First-principles data

With PBEsol, we obtain for CuAl (space group Pm-3m) a mass per unit volume of 5.847 g/cm³, a mean nearest-neighbor separation of 2.556 angstrom, an a-axis lattice constant of 2.951 angstrom and a ⟨d⟩ from the Cu site to its 8 NNs of 2.556 angstrom. In the lab, CuAl (body-centered orthorhombic) shows a density of 5.13 g/cm³.
With PBE+D3(BJ), we obtain for MgO (space group Fm-3m) a mass per unit volume of 3.602 g/cm³ and an a-axis lattice constant of 4.204 angstrom. Measurements on MgO (Fm-3m) find a density of 3.6 g/cm³ (periclase, specific gravity) and a = 4.21 Å (face-centered cubic, single crystal).
With PBE, we obtain for PbZn2S2Se (space group P3m1) a mass per unit volume of 5.155 g/cm³, a mean nearest-neighbor separation of 2.479 angstrom, an a-axis lattice constant of 4.023 angstrom, a unit-cell parameter c of 11.05 angstrom and a ⟨d⟩ from the Zn site to its 4 NNs of 2.445 angstrom.
With PBEsol, we obtain for MnFePtPd9 (space group P3m1) a mass per unit volume of 12.20 g/cm³, a mean nearest-neighbor separation of 2.691 angstrom, an a-axis lattice constant of 5.453 angstrom, a unit-cell parameter c of 6.682 angstrom and a ⟨d⟩ from the Pd site to its 12 NNs of 2.727 angstrom.
With r²SCAN, we obtain for ZrTaSi4 (space group P2) a mass per unit volume of 6.902 g/cm³, a mean nearest-neighbor separation of 2.604 angstrom, an a-axis lattice constant of 4.881 angstrom, a cell length b of 6.719 angstrom, a unit-cell parameter c of 8.463 angstrom and a conventional-cell β of 90.43 °.
With LDA, we obtain for TiO2 (titania) (space group Fd-3m) (+1.5% (001) biaxial strain) a mass per unit volume of 1.851 g/cm³, a mean nearest-neighbor separation of 1.799 angstrom, a min. O–1NN distance of 1.799 angstrom, a longest O–neighbour distance in the first coordination sphere of 1.799 angstrom and an ε⊥ (normal to the (001) plane) of -2.401 %. Measurements on unstrained TiO2 (phase not stated) find a density of 4.3 g/cm³.
Calculations on LuGaPb (space group Imma) with PBE yield a mass per unit volume of 9.918 g/cm³, a mean nearest-neighbor separation of 2.915 angstrom, an a-axis lattice constant of 5.283 angstrom, a cell length b of 7.143 angstrom, a unit-cell parameter c of 8.020 angstrom and a ⟨d⟩ from the Pb site to its 12 NNs of 3.300 angstrom.
With PBEsol, we obtain for MgCdInGa3O8 (space group R3m) a mass per unit volume of 6.028 g/cm³, a mean nearest-neighbor separation of 2.023 angstrom, an a-axis lattice constant of 6.057 angstrom, a unit-cell parameter c of 15.31 angstrom and a ⟨d⟩ from the In site to its 6 NNs of 2.156 angstrom.
Calculations on La2RuAl8 (space group P4/mmm) with PBE yield a mass per unit volume of 4.382 g/cm³, a mean nearest-neighbor separation of 2.864 angstrom, an a-axis lattice constant of 4.397 angstrom, a unit-cell parameter c of 11.65 angstrom and a ⟨d⟩ from the Ru site to its 8 NNs of 2.568 angstrom.
With PBEsol, we obtain for W4N3 (space group I4/mmm) a mass per unit volume of 16.90 g/cm³, a mean nearest-neighbor separation of 2.114 angstrom, an a-axis lattice constant of 4.217 angstrom, a unit-cell parameter c of 8.590 angstrom and a mean distance between the W site and its first-shell neighbors of 2.147 angstrom.
With PBE, we obtain for Ti3Ir3GeSi2 (space group P-62m) a mass per unit volume of 10.42 g/cm³, a mean nearest-neighbor separation of 2.510 angstrom, an a-axis lattice constant of 6.324 angstrom, a unit-cell parameter c of 3.905 angstrom and a ⟨d⟩ from the Ir site to its 12 NNs of 2.779 angstrom.
With PBEsol, we obtain for Zr2V3Ni (space group R-3m) a mass per unit volume of 7.059 g/cm³, a mean nearest-neighbor separation of 2.655 angstrom, an a-axis lattice constant of 4.992 angstrom, a unit-cell parameter c of 12.88 angstrom and a ⟨d⟩ from the Ni site to its 6 NNs of 2.586 angstrom.
Calculations on Ag (elemental silver) (space group Im-3m) with PBE yield a mass per unit volume of 9.974 g/cm³, a mean nearest-neighbor separation of 2.857 angstrom, an a-axis lattice constant of 3.299 angstrom and a ⟨d⟩ from the Ag site to its 8 NNs of 2.857 angstrom. Measurements on Ag (Fm-3m) find a density of 10.5 g/cm³ (pure).
With r²SCAN, we obtain for As (arsenic) (space group Im-3m) a mass per unit volume of 6.655 g/cm³, a mean nearest-neighbor separation of 2.896 angstrom, an a-axis lattice constant of 3.344 angstrom and a ⟨d⟩ from the As site to its 8 NNs of 2.896 angstrom. Experimentally, As (grey, trigonal, R-3m) has a density of 5.73 g/cm³ (298 K).
With PBEsol, we obtain for Cd (space group P6/mmm) a mass per unit volume of 8.656 g/cm³, a mean nearest-neighbor separation of 2.921 angstrom, an a-axis lattice constant of 4.999 angstrom and a mean distance between the Cd site and its first-shell neighbors of 3.146 angstrom. Experimentally, Cd (hexagonal, P63/mmc) has a density of 8.642 g/cm³ (293 K).
With PBE, we obtain for Mg3CdF8 (space group Pm-3m) a mass per unit volume of 4.141 g/cm³, a mean nearest-neighbor separation of 2.206 angstrom, an a-axis lattice constant of 5.133 angstrom and a ⟨d⟩ from the Mg site to its 8 NNs of 2.197 angstrom.